First-principles data

Q: What does LAK on r2SCAN geometries give for an O atom (bonded to 1 Ga and 2 Zn; 2.47 Å from the defect) at interstitial H (charge -1; as H on metal; nearest metals Ga at 1.6 Å, Zn at 2.0 Å, Ga at 3.1 Å, Zn at 3.1 Å and Zn at 3.2 Å) in amorphous gallium-zinc oxide (5:1 Ga:Zn) (remark: such values missed their lab check; a learned potential made the glass; usually not the lowest form at this charge; includes a lasting rearrangement of the glass)?
A: The oxygen-17 quadrupolar coupling C_Q is 5.02 MHz.